[r2SCAN] Y2Ge2O7 (yttrium digermanate) in P-1, No. 2: effective electron mass at 17° to the [1−10] direction = 0.47 m0, electron effective mass perpendicular to that direction = 0.50 m0
[r2SCAN] Sc2Mn4Co3C3 in C2/c, No. 15: Sc 3d PDOS at E_F (states/eV/Sc atom) = 0.16, Mn 3d PDOS at E_F (states/eV/Mn atom) = 0.24, Co 3d PDOS at E_F (states/eV/Co atom) = 0.53, C 2p PDOS at E_F (states/eV/C atom) = 0.077